Formula & Case & Theory & Remark & Result \\
\hline
O2 adsorbed on Ru(10-11) & - & detailed balance with unit sticking on rev-vdW-DF2 & this method missed its lab check on binding energies; some starts fell apart, so it may be short-lived & log10 of the desorption rate constant in s⁻¹ (200 °C) -9.1; log10 of the desorption rate constant in s⁻¹ (300 °C) -4.7; log10 of the desorption rate constant in s⁻¹ (400 °C) -1.7 \\
RuO4 adsorbed on α-cristobalite SiO2(101) with 4.9 single silanols per nm² & coverage 0.61 per nm², intact & r2SCAN+rVV10 & this method missed its lab check & adsorption energy (negative if bound) -0.45 eV \\
amorphous InGaZnO4 (cooled at 270 K/ps) & O atom (bonded to 1 In, 1 Ga and 1 Zn; 3.24 Å from the defect) at interstitial H (charge -1; as H on metal; nearest metals Zn at 1.7 Å, In at 2.0 Å, Zn at 2.1 Å, Ga at 2.7 Å and Ga at 3.4 Å) & LAK on r2SCAN geometries & such values missed their lab check; a learned potential made the glass; usually not the lowest form at this charge & quadrupole coupling C_Q of ¹⁷O 4.53 MHz \\